Computed values

Compound, Space group, Case, Theory, Volume per atom [Å³ per atom]
TaWCo6, P-6m2, spins alternating (0001) planes, DFT-PBEsol, 11.3
Co2Sn3O8, R-3m, -, PBE+U, 13.3